Compound & Space group & Case & Theory & Remark & Result \\
\hline
HfCo$_4$Zn$_8$ & #12 & $\mathrm{H_{i}}$[0], supercell of 26 atoms & HSE03 & doubtful: the cells may be in different spin or electronic states, so their differences needn't come from the stated change & density of states within about 0.4 eV of the Fermi level 0.271 states/eV per atom; spin polarisation near the Fermi level 12.22 %; net spin moment of the cell 14.84 μB; largest spin moment on one atom 1.861 μB \\
Y$_3$PdIn$_5$ & #157 & $\mathrm{V_{In}}$[0] (12-fold site), supercell of 27 atoms & DFT-PBEsol & - & density of states within about 0.4 eV of the Fermi level 0.420 states/eV per atom \\
Y$_2$Ta$_2$C$_3$ & #2 & $\mathrm{V_{C}}$[0] (next to 3 Ta and 3 Y), supercell of 35 atoms & DFT-r2SCAN & - & mean outward shift of the defect site's first shell of neighbours 0.069 Å; largest shift of a host atom 0.146 Å \\
V$_2$W & #139 & $\mathrm{Ti_{V}}$, substituted fraction x = 1/18 & DFT-HSE06 & - & density of states within about 0.4 eV of the Fermi level 0.968 states/eV per atom \\
nickel metavanadate (NiV$_2$O$_6$) & #15 & $\mathrm{v_{V}}$[0], supercell of 36 atoms & DFT-HSE06 & - & calculated widest gap near the Fermi level 2.004 eV; calculated gap between filled and empty levels 2.004 eV; net spin moment of the cell 9 μB; largest spin moment on one atom 1.915 μB \\
Cs2Zn3S4 & Ibam & Al substituting for Zn (site 2 of 2), 1 in 12 & optPBE-vdW & doubtful: it includes the strain energy of another functional's geometry & substitution energy 0.96 eV \\
Pt2CoPdNi12 & Fmm2 & - & PET-OMat-S (machine-learned potential) & - & bulk modulus 200 GPa \\
In$_2$AlAs$_3$ & #5 & - & DFT (LDA) & doubtful: it includes the strain energy of another functional's geometry & formation energy -0.29 eV per atom \\